{"compound": "quicklime", "space_group": "P6_3/mmc, no. 194", "method": "rigid-ion Morse (force field)", "ΔE relative to the B1 phase [meV atom⁻¹]": 170.9}
{"compound": "Sr2Ca2SbBiO", "space_group": "I4mm, no. 107", "system": "-1% strain applied along the [001] axis", "method": "DFT (r2SCAN)", "lattice constant a [Å]": 4.820, "unit-cell parameter c [Å]": 16.91, "crystal density [g/cm3]": 5.088, "mean nearest-neighbor separation [Å]": 2.774, "shortest center-to-vertex distance in the Sb coordination polyhedron [Å]": 3.287, "distance from antimony to the furthest atom in its first coordination sphere [Å]": 3.445}